Computed values

W4S3Se5 (No. 6), +0.8% biaxial strain in the (001) plane by GFN1-xTB (tight binding) (remark: doubtful: it relaxed to a cell whose proportions differ from the given one's by over 8%) => theoretical energy gap 1.45 eV
Sc3TiPd4 (No. 139) by PBEsol => mean atomic volume 16.9 Å3/atom
KBaP (No. 216) by LDA (remark: without LO-TO splitting) => highest phonon wavenumber at q = 0 (without LO–TO splitting) 187 1/cm
Ti4CoCu3 (No. 25), on the lattice of Sc4CoCu3 by r2SCAN => near-Fermi-level density of states (DOS, window half-width ≈ 0.2 eV) 1.255 states/eV per atom
KAlTe2 (P42/m), -3% biaxial strain in the (001) plane by HSE06 => theoretical direct gap E_g,dir 3.033 eV, hole eff. mass (directional harmonic avg.) 0.890 m0, E_strain 3.231 meV atom⁻¹, ⟨σ_∥⟩ (tension positive) -0.397 GPa
Hf3SnO8 (No. 166), at 15 GPa by PBEsol => hole eff. mass (directional harmonic avg.) 0.890 m0
Mg2Cd3ZnO6 (No. 10), -1% uniaxial strain along [010] by PBEsol (remark: doubtful: the gap is so narrow that the bands may be inverted) => electron effective mass m* 0.18 m0
CTe2 (No. 60), +0.8% biaxial strain in the (001) plane by GW (G₀W₀@r2SCAN) => theoretical energy gap 2.45 eV
V4GaGe (No. 123) by r2SCAN+rVV10 => reflectance (589 nm) 53.48 %, refractive index n (λ = 589 nm) 4.064, extinction coefficient at 589 nm 3.049, refractive index n (λ = 193 nm) 1.833, extinction coefficient at 193 nm 2.472
Ti6In2C (No. 225) by r2SCAN => E_form -0.44 eV atom⁻¹
Zr4CoRh5Sn4 (No. 6) by PET-OMat-S (machine-learned potential) => mean atomic volume 18.6 Å3/atom
SnSi4O9 (No. 5) by BLYP (remark: doubtful) => hole eff. mass (directional harmonic avg.) 4.118 m0
HgWO4 (No. 63) by PBEsol => theoretical energy gap 1.10 eV
CuRh2Te4 (No. 227) by r2SCAN => mean atomic volume 23.9 Å3/atom
LiO2Br (No. 138), +2.4% biaxial strain in the (001) plane, other dimensions held by DD-RSH-CAM => theoretical direct gap E_g,dir 5.298 eV
CH3SiNO (No. 62), -2% biaxial strain in the (001) plane by HLE17 => theoretical direct gap E_g,dir 6.805 eV
MoMg6 (Fm-3m) by MS-PBEl => near-Fermi-level density of states (DOS, window half-width ≈ 0.2 eV) 0.988 states/eV per atom
In4AlAsSb4 (No. 160), -1.5% biaxial strain in the (0001) plane by TM => mean atomic volume 31.3 Å3/atom
Co7Ni5 (Pmm2) by PBEsol+DMFT => maximum long-time d-shell magnetic moment in the paramagnetic phase 0.914 μB, maximum short-time (τ = 0) d-shell moment 1.645 μB, mass enhancement m*/m 2.269
CoPd2Zn (No. 99), +0.75% biaxial strain in the (001) plane by PBEsol+DMFT => maximum long-time d-shell magnetic moment in the paramagnetic phase 1.530 μB, maximum short-time (τ = 0) d-shell moment 1.797 μB, mass enhancement m*/m 6.259
HfSe2 (No. 205) by r2SCAN+D3(BJ) => E_form -1.26 eV atom⁻¹
HfTiN2H2 (No. 99) by r2SCAN => near-Fermi-level density of states (DOS, window half-width ≈ 0.2 eV) 0.069 states/eV per atom
GeSe2 (I-42d) by PBEsol => mean atomic volume 26.8 Å3/atom
ZrSn2 (No. 181) by PBEsol => mass per unit volume 8.260 g/cc, average nearest-neighbour interatomic distance 2.992 Å, cell parameter a 5.477 Å, c lattice constant 7.628 Å, average distance from the Zr site to its 10 nearest neighbors 3.094 Å
Ta2Ti3 (No. 12) by PBEsol => E_form 0.08 eV atom⁻¹
SrPt2Zn3 (Cmcm) by r2SCAN => mass per unit volume 9.834 g/cc, average nearest-neighbour interatomic distance 2.650 Å, cell parameter a 9.902 Å, length of lattice vector b 8.218 Å, c lattice constant 5.594 Å, d_min(Pt–any atom) 2.539 Å
VSn2O6 (No. 136), on the lattice of MoSn2O6 by r2SCAN => E_onset (α = 10 μm⁻¹) 2.528 eV, reflectance (589 nm) 21.36 %, refractive index n (λ = 589 nm) 2.719, extinction coefficient at 589 nm 0.013, refractive index n (λ = 193 nm) 1.911, extinction coefficient at 193 nm 1.131
BaRhO6Br (No. 149) by revM11 => theoretical direct gap E_g,dir 7.718 eV
La2AgP2O (C2/m) by EV93 => theoretical direct gap E_g,dir 0.400 eV
stannite Cu2CdGeTe4 by r2SCAN => mean atomic volume 28.7 Å3/atom
W4CoP (P4/mcc) by LAK => near-Fermi-level density of states (DOS, window half-width ≈ 0.4 eV) 0.403 states/eV per atom
Cu2Si3 (No. 164) by SCAN => near-Fermi-level density of states (DOS, window half-width ≈ 0.2 eV) 0.337 states/eV per atom